compound	symmetry	system	theory	remark	result	observed
Te	P3121	+0.5% uniaxial strain along [0001]	r²SCAN	-	calculated smallest direct gap 0.547 eV	unstrained Te (P3121): band gap = 0.33 eV (0 K)
Li2KF3	I4/mmm	-	HSE06	-	energy of formation -3.0 eV per atom	-
Ga2MgSiN4	I-42m	at a pressure of 3 GPa	r²SCAN	-	lowest optical phonon at the zone centre (negative if imaginary) 214.4 cm⁻¹; mean electronic relative permittivity 4.745; long-wavelength refractive index (mean over directions) 2.178; birefringence (extraordinary less ordinary index) 0.017	-
Zn4Au4Y2CaSr	C2/m	+2.4% (001) biaxial strain	PBEsol	without LO-TO splitting	top optical phonon 183 cm⁻¹	-
NbYN2	R-3m	-	PET-OMAD-S (machine-learned potential)	-	bulk modulus 229 GPa	-
Ge4Sn2S4TeSe	Cm	-	HSEsol	-	energy of mixing from Ge2SnS2Se and Ge2SnS2Te in the P3m1 structure 1.694 meV/atom	-
Pd2Te2I3Br	Pm	-	rVV10	-	density of states within about 0.4 eV of the Fermi level 0.242 states/eV per atom; highest zone-centre vibration of the computed cell 190.1 cm⁻¹	-
FeP	Cmcm	-	AM05	-	density of states within about 0.2 eV of the Fermi level 0.633 states/eV per atom; mean Fermi velocity 3.496 10⁵ m/s	-
InPdZr6	Pm-3	-	r²SCAN	-	volume 21 Å³ per atom	-
ordered Si0.5Sn0.5	I212121	-	evGW@r2SCAN	-	calculated band gap 0.6 eV	-
KInSe	Cmcm	-	PBEsol	-	lowest optical phonon at the zone centre (negative if imaginary) 20.84 cm⁻¹	-
TiMoHf2N2	Amm2	-	HSE06	-	density of states within about 0.2 eV of the Fermi level 0.335 states/eV per atom	-